{"formula": "fcc Ir", "sg": "Fm-3m", "case": "r2SCAN structure", "xc": "r²SCAN + SOC + Boltzmann transport with a constant mean free path", "remark": "the same calculation in r2SCAN missed its lab check; the mean Hall coefficient's sign depends on the scattering that is assumed", "ordinary R_H (295 K, B → 0) [×10⁻¹⁰ m³/C]": -0.134}
{"formula": "rearranged OH-bearing amorphous SiO2 slab with 4.1 F atoms per nm² in place of OH", "case": "reaction OH(surface) + 1/2 F2(g) → F(surface) + 1/2 O2(g) + 1/2 H2(g), 1.45 nm² cell", "xc": "RPBE//r²SCAN+rVV10", "remark": "not checked against measurements; a rebuilt layer, which a real surface needn't reach; one patch of a glass that a learned potential made", "average ΔE of reaction over the coverage range from zero to the present coverage [eV]": -0.68}
{"formula": "4H-SiC", "case": "F substitutional on C (F_C), 4H polytype, charge +2, spin 1/2, on the quasi-cubic site of C, about Cs symmetry, nucleus: Si with 4 C at 1.87 to 1.89 Å, 3.08 Å from the atom with the most spin", "xc": "DD-PBE0 on HSE06 geometries", "remark": "this charge is never the stable one", "Voronoi atomic spin population ρ [electrons]": 0.010}
{"formula": "MoO(HCl)(NH) on Mo/N-terminated β-Mo2N(001)", "xc": "rev-vdW-DF2", "remark": "this method missed its lab check; some starts fell apart, so it may be short-lived", "formation energy E_f with respect to solid molybdenum and gaseous HCl, NH3, H2O and H2 [eV]": -1.74}
{"formula": "SiClF2 adsorbed on Si-terminated PtSi(011) (axes b < a < c)", "xc": "RPBE//rev-vdW-DF2", "remark": "the same calculation in rev-vdW-DF2 missed its lab check", "ΔE_form (ref. HF(g), SiH4(g), HCl(g), H2(g)) [eV]": -3.49}
{"formula": "gaseous SnMeBr2", "case": "name: dibromo(methyl)tin", "xc": "ωB97M-V//ωB97X-D3(BJ)", "proportion of Sn 5p character in the extra electron's orbital in the optimised anion structure [%]": 33, "proportion of Sn 5s character in the extra electron's orbital in the optimised anion structure [%]": 24, "proportion of Br 4p character in the extra electron's orbital in the optimised anion structure [%]": 22, "proportion of C 2p character in the extra electron's orbital in the optimised anion structure [%]": 15, "root-mean-square radius of the excess electron's orbital at the optimized anion geometry [Å]": 2.2}
{"formula": "tetragonal ZrO2:Ge (P42/nmc, Ge at 9.38% of cations)", "case": "stress-free, one quasi-random Zr29Ge3O64 cell", "xc": "r²SCAN+rVV10", "remark": "not checked against measurements", "shortest cell edge in the pseudocubic setting [Å]": 5.055, "length of the middle pseudocubic axis [Å]": 5.070, "max(a_pc, b_pc, c_pc) [Å]": 5.207}
{"formula": "reaction Mo(N(CH3)2)4* → Mo(N(CH3)2)3* + N(CH3)2* on Si-terminated tetragonal MoSi2(112) precovered with 3.6 N(CH3)2 per nm²", "case": "1.65 nm² cell", "xc": "harmonic transition-state theory on optB88-vdW//rev-vdW-DF2", "remark": "the same calculation in rev-vdW-DF2 missed its lab check on clean surfaces' barriers; DFT didn't follow the whole path; may be too fast, as any rise to the separated fragments isn't counted", "200 °C forward rate constant, log10(k/s⁻¹)": -20.2, "300 °C forward rate constant, log10(k/s⁻¹)": -15.7, "400 °C forward rate constant, log10(k/s⁻¹)": -12.6, "log10 of the reactive sticking coefficient at 300 °C, neglecting site blocking by the layer": -26.2}
{"formula": "gaseous SbH2(NH2)", "case": "name: amidodihydridoantimony", "xc": "ωB97M-V without VV10//ωB97X-D3(BJ)", "remark": "not checked against measurements", "mean static electronic polarizability ⟨α⟩ [Å³]": 8.01}
{"formula": "LaRuGe", "sg": "P4/nmm", "case": "r2SCAN structure", "xc": "LAK + Boltzmann transport with a constant mean free path", "remark": "not checked against measurements", "three-axis average of the transverse orbital MR at a field-mean free path product of 100 T nm [%]": 0.93, "three-axis average of the transverse orbital MR at a field-mean free path product of 1000 T nm [%]": 27, "orbital Δρ_∥/ρ_0 averaged over three axes at Bℓ = 100 T·nm [%]": 0.74, "orbital Δρ_∥/ρ_0 averaged over three axes at Bℓ = 1000 T·nm [%]": 15}
{"formula": "amorphous InGaZnO4", "case": "O atom (bonded to 2 In, 1 Ga and 1 Zn; 2.96 Å from the defect) at an O vacancy holding one H (charge -1; as H on metal; the missing O was bonded to 1 In, 1 Ga and 1 Zn; nearest metals Ga at 1.8 Å, Zn at 2.1 Å, In at 2.6 Å, Zn at 2.7 Å and Zn at 3.3 Å)", "xc": "LAK on r²SCAN geometries", "remark": "such values missed their lab check; a learned potential made the glass; it may ionize in a larger cell; metals trap two of the electrons, and in HSE06 such forms are almost never as stable as charge +1; includes a lasting rearrangement of the glass", "nuclear quadrupole coupling constant C_Q of ¹⁷O [MHz]": 3.05}
{"formula": "clean Cu(111) surface", "case": "surface Cu atom (bonded to 9 Cu, and to O of the adsorbate; 0.1 Å above the adsorbate-free surface's top heavy atom; one of 7 alike) beside the adsorbed product of the step RuO4 → RuO3* + O*, coverage 1.14 per nm²", "xc": "PBEsol ΔSCF on r²SCAN+rVV10 geometries", "remark": "its lab check passed, but had no case like this; the product may have lower forms", "Cu 2p3/2 XPS peak position on a Fermi-referenced binding-energy scale calibrated with one measured line [eV]": 932.50, "copper 2p3/2 core-electron binding energy shift (ΔCEBE) from the same level in the substrate [eV]": -0.31}